Simulation summary

According to rev-vdW-DF2, the band of the antisymmetric Si-N stretch of NH bonded to two Si (mixed with the rock of NH2 bonded to Si; one mode per cell) at the reacting site after the step N-H* + Hf(NEtMe)4 → N-Hf(NEtMe)3* + HNEtMe on β-Si3N4(0001) with 6.0 NH2 and 6.0 NH per nm² (1.5 nm² cell) (remark: such values missed their lab check in r2SCAN+rVV10; the product may have lower forms) has a harmonic wavenumber of 914 cm-1.
According to DFT-PBEsol, the band of the bend of OH bonded to Hf and Si (mixed with the bend of OH bonded to Si; motion of the slab's own bonds; 2 modes per cell) at the reacting site before the step Hf-O-H* + SiH3(NiPr2) → Hf-O-SiH3* + HNiPr2 (earlier: HfCl4 binds at O-H and loses Cl as HCl, then H2O replaces the grafted group's Cl with OH, releasing HCl (three times)) on α-cristobalite SiO2(101) with 4.9 single silanols per nm² (1.6 nm² cell) (remark: such values missed their lab check in r2SCAN+rVV10) has a harmonic wavenumber (intensity-weighted mean) of 973 cm-1.
At the DFT-r2SCAN level, B replacing Hf in monoclinic HfO2 (charge 0, C1 symmetry, local vibrational mode: the 3rd highest of 3, mostly of atoms other than the defect's B) (remark: its lab check passed, but had no case like this) shows a harmonic wavenumber of 967 cm-1 and a harmonic wavenumber (¹⁰B in place of ¹¹B at the defect's B) of 968 cm-1.
At the HSE06 at r2SCAN's lattice level, a complex of substitutional Pt and a C interstitial defect in Si (charge +1, Cs symmetry, local vibrational mode: the 2nd highest of 2) shows a harmonic wavenumber (64-site cell, one k-point) of 696 cm-1.
At the HSE06 at r2SCAN's lattice level, a complex of Ti replacing Al and a H interstitial defect in AlN (charge 0, Cs symmetry, local vibrational mode: the 2nd highest of 3) shows a harmonic wavenumber of 1445 cm-1.
At the PBEsol at r2SCAN's lattice level, a complex of Cl replacing C and a H interstitial defect in 4H-SiC (4H polytype, charge +1, C1 symmetry, local vibrational mode: the 3rd highest of 3, a bend or wag of H across its bond to Si) shows a harmonic wavenumber of 1251 cm-1.
According to ωB97X-D3(BJ), gaseous B(CO) (name: carbonylboron) has a harmonic wavenumber (mode 1 of 4 in ascending order) of 500 cm-1, a harmonic wavenumber (mode 2 of 4 in ascending order) of 502 cm-1, a harmonic wavenumber (mode 3 of 4 in ascending order) of 1159 cm-1 and a harmonic wavenumber (mode 4 of 4 in ascending order) of 2082 cm-1.
According to DFT-r2SCAN, interstitial O in α-Al2O3 [R-3c] (charge +1, C1 symmetry, local vibrational mode: the only one, mainly a stretch of O-O) (remark: its lab check passed, but had no case like this) has a harmonic wavenumber of 1106 cm-1, a harmonic wavenumber (¹⁸O in place of ¹⁶O at the defect's O) of 1076 cm-1 and a harmonic wavenumber (¹⁸O in place of ¹⁶O at an O 1.36 Å from the defect's O) of 1077 cm-1.